First-principles data

1. AgIn3SbAsSe2 [Pmm2], m/n superlattice, m = 1, n = 1: PET-OMAD-S (machine-learned potential) Debye temperature from elastic wave velocities 187.1 K
2. ordered LiAuSe0.5S0.5 [Amm2], m/n superlattice, m = 1, n = 1: PET-OMAD-S (machine-learned potential) Debye temperature from elastic wave velocities 143.8 K
3. NbVCr4 [F-43m], m/n superlattice, m = 1, n = 1: SevenNet-l3i5 (machine-learned potential) Debye temperature from elastic wave velocities 346.5 K
4. MgHf2 [R-3m]: PBEsol Debye temperature from elastic wave velocities 278.3 K
5. ordered Mo0.5W0.5 [P4/nmm], m/n superlattice, m = 2, n = 2: r2SCAN Debye temperature from elastic wave velocities 411.6 K
6. LaCoInGaBi [Pmmm], m/n superlattice, m = 1, n = 1: HSE06 Debye temperature from elastic wave velocities 223.1 K
7. Ba3Ca3S5 [Cm], m/n superlattice, m = 1, n = 1: PET-OMAD-S (machine-learned potential) Debye temperature from elastic wave velocities 291.7 K
8. ordered Cr2As0.5P0.5 [P4/mmm], m/n superlattice, m = 1, n = 1: r2SCAN (remark: not the ground state; doubtful) Debye temperature from elastic wave velocities 439.4 K
9. MoWIrPt5 [Amm2], m/n superlattice, m = 1, n = 1: PET-OMat-S (machine-learned potential) Debye temperature from elastic wave velocities 301.6 K
10. LaYNi2Au [Amm2], m/n superlattice, m = 1, n = 1: PET-OMat-S (machine-learned potential) Debye temperature from elastic wave velocities 211.1 K
11. ZrCu2Ag3 [Imm2]: MACE-MPA-0 (machine-learned potential) Debye temperature from elastic wave velocities 302.4 K
12. AgGaSeS [Pmm2], m/n superlattice, m = 1, n = 1: LDA Debye temperature from elastic wave velocities 237.0 K
13. PdPbSe [Pca21]: MACE-MPA-0 (machine-learned potential) Debye temperature from elastic wave velocities 155.2 K
14. WBC [P2/m], 1 + 1 superlattice: PBEsol Debye temperature from elastic wave velocities 710.4 K
15. MnCo6Pt [Pmm2]: MACE-MPA-0 (machine-learned potential) Debye temperature from elastic wave velocities 406.3 K
16. CuBSeS [I212121], m/n superlattice, m = 1, n = 1: SevenNet-0+D3(BJ) (machine-learned potential) Debye temperature from elastic wave velocities 337.1 K